Simulation summary

According to DFT-PBEsol, the (11-20) surface of YScInN3 (space group P3m1) (5.0 Å film) has an EA of 3.16 eV.

At the DFT (LDA) level, N incorporated on the C sublattice (site 1 of 2) in 4H-SiC (biaxial ε$_∥$ = -1.5% on (0001), 25% N) shows a calculated width of the largest electronic gap close to E$_F$ of 1.577 eV and a calculated HOMO-LUMO energy gap ΔE$_{HL}$ of 0.000 eV. In experiments on undoped SiC (4H, P63mc), the band gap is 3.2 eV (300 K).

According to DFT (LDA), rock-salt LuN (remark: doubtful) has a polycrystalline longitudinal sound velocity of 5.858 km/s, an aggregate shear-wave velocity V$_S$ of 3.621 km/s and a Debye temperature Θ$_D$ from the average sound velocity of 510.0 K.

At the MEAM (force field) level, a (10-10)-oriented hcp Pd surface (film 7.1 angstroms in thickness) shows a specific surface energy of 1.32 J m⁻². In the lab, Pd (fcc, Fm-3m) shows a mean surface energy of 2.1 J/m².

According to DFT-r2SCAN, a 2D sheet of HfSSe (space group P3m1, #156) (5-layer-thick film) has a calculated direct gap E$_g$,dir of 1.744 eV.

At the DFT-PBEsol level, the Ba-Mg-Tl compound BaMg$_2$Tl (space group Fm-3m, #225) shows a Hill-averaged Poisson ratio of 0.294, a polycrystalline longitudinal sound velocity of 2.751 km/s, an aggregate shear-wave velocity V$_S$ of 1.485 km/s and a Debye temperature Θ$_D$ from the average sound velocity of 163.0 K.

According to MACE-MPA-0 (machine-learned potential), Bi incorporated on the S sublattice in ordered MoS$_{0.5}$Se$_{0.5}$Te (space group P3m1, #156) (1 of 4 replaced) (remark: doubtful: it includes the strain energy of another functional's geometry) has a substitutional energy of 2.03 eV.

According to DFT-PBEsol, a neutral Te antisite on the Ga site in a sheet of gallium telluride GaTe (36-atom host supercell) (remark: doubtful) has a workfunction of 4.71 eV.

According to DFT (LDA), Ga substituting for Pt (next to 3 Se and 3 Te) in a sheet of Pt2SSe2Te (1 in 8) (remark: doubtful: it includes the strain energy of another functional's geometry) has a substitutional energy of -0.33 eV.

According to HSE06@PBE, ordered Ga$_{0.5}$Al$_{0.5}$Sb$_{0.5}$As$_{0.5}$ (space group I2$_1$2$_1$2$_1$, #24) has a calculated band gap of 1.34 eV.

At the PBE+D3(BJ) level, the neutral Se self-interstitial in ordered WSe$_{1.75}$Te$_{0.25}$ (space group P3m1, #156) (36-atom cell, μ$_i$ = μ$_i$(pure element)) shows a formation energy E$_f$ of 2.23 eV.

According to DFT-PBE, ordered PtGe$_{0.5}$Si$_{0.5}$ (space group P2$_1$/m, #11) has a cell volume per atom of 16.2 Å^3/atom.

According to DFT-PBE, the (11-20) facet of Co-Au-Al compound CoAuAl$_3$ (space group P3m1, #156) (film 8.2 angstroms in thickness) (remark: doubtful: it includes the strain energy of another functional's geometry) has a specific surface energy of 1.37 J m⁻².

At the DFT-PBEsol level, a (110)-oriented rock-salt SrO surface (space group Fm-3m, #225) (film 7.2 angstroms in thickness) shows an ionization energy of 3.20 eV.

According to DFT-PBE, a film with its surfaces parallel to the (110) planes of beryllium iron nickel silicide BeFeNiSi (roughly 8 Å in thickness, outermost Be sites occupied by Ga) (remark: doubtful) has a magnetic moment of 0.06 μ_B/atom.

According to DFT (LDA), ordered ZrBr$_{3.5}$Cl$_{0.5}$ (space group P1, #1) (remark: doubtful) has a harmonic average of the effective mass of holes over crystal directions of 1.064 m₀.

At the TPSS level, Nb incorporated on the Mo sublattice in W-Mo compound W$_5$Mo$_2$ (space group I4/mmm, #139) (x_Nb = 25%) shows an electronic DOS in a window of about ±0.4 eV centered on the Fermi energy of 0.467 states/eV per atom.

According to PW91, Ni incorporated on the Co sublattice in CsCl-type AlCo (x_Ni = 12.5%) (remark: doubtful) has an electronic DOS in a window of about ±0.4 eV centered on the Fermi energy of 0.492 states/eV per atom.

At the DFT-HSE06 level, a (11-20)-oriented AgNaClBr surface (space group R3m, #160) (film 4.1 angstroms in thickness) shows an EA of 3.08 eV.

According to DFT (LDA), ordered SnS$_{1.25}$Se$_{0.5}$Te$_{0.25}$ (space group Cm, #8) (remark: doubtful: it includes the strain energy of another functional's geometry) has a formation energy from the elements of -0.38 eV atom⁻¹.

At the r2SCAN+D3(BJ) level, BiSb$_5$Te$_9$ (space group P1, #1) shows a unit-cell parameter a of 4.296 Å, a lattice parameter b of 10.64 Å and a c-axis lattice parameter of 11.38 Å.

According to r2SCAN+D4, Ba$_2$F$_2$ICl (space group P4mm, #99) (remark: doubtful: it includes the strain energy of another functional's geometry) has a ΔH$_{mix}$ relative to BaFI (P4/nmm) and BaFCl (P4/nmm) of 21.06 meV per atom.

At the DFT-PBEsol level, a film with its surfaces parallel to the (110) planes of tantalum carbide TaC (roughly 9 Å in thickness, outermost Ta sites occupied by Hf) shows an avg. NN distance r$_{NN}$ of 2.182 Å, a distance between the outermost atomic planes of 7.807 Å and a nearest-neighbour distance from a substitution site to the rest of the slab of 2.179 Å.

According to SevenNet-0 (machine-learned potential), the lanthanum yttrium tantalum oxide La$_3$Y$_3$Ta$_2$O$_{14}$ (space group Pm, #6) has a formation energy from the elements of -3.44 eV atom⁻¹.

At the PET-OMat-S (machine-learned potential) level, the (110) surface of rock-salt SnSe (space group Fm-3m) (18.9 Å film) shows a specific surface energy of 0.27 J m⁻².

At the vdW-DF-cx level, the (11-20) surface of InGaTe2 (space group R-3m) (6.4 Å film) shows an electronic DOS in a window of about ±0.2 eV centered on the Fermi energy of 0.282 states/eV per atom.

According to PET-OMat-S (machine-learned potential), SnGe (space group P63/mmc) has a formation energy from the elements of 0.19 eV atom⁻¹.

At the DFT (LDA) level, the (101) facet of tantalum silicide Ta$_2$Si (space group I4/mcm, #140) (film 3.9 angstroms in thickness) shows an electronic DOS in a window of about ±0.2 eV centered on the Fermi energy of 0.839 states/eV per atom.

At the DFT-PBEsol level, the tin magnesium oxide Sn$_3$MgO$_4$ (space group P-1, #2) shows a conduction-band effective mass of 0.46 m₀.

At the DFT-PBE level, a (110)-oriented ordered NiGe$_{0.5}$Si$_{0.5}$ surface (space group Pmm2, #25) (film 4.5 angstroms in thickness) shows an electronic DOS in a window of about ±0.2 eV centered on the Fermi energy of 0.391 states/eV per atom.

At the DFT (LDA) level, the (010) surface of Pb2Si (space group Imm2) (20.8 Å film) (remark: doubtful: the cells may differ in a second way, such as a distortion that only some of them made, so their differences needn't come from the stated change) shows a workfunction of 4.02 eV.

According to DFT-PBEsol, a (100)-oriented ordered AlAs$_{0.4}$Sb$_{0.6}$ surface (space group I-4m2, #119) (film 8.5 angstroms in thickness) has an EA of 4.27 eV.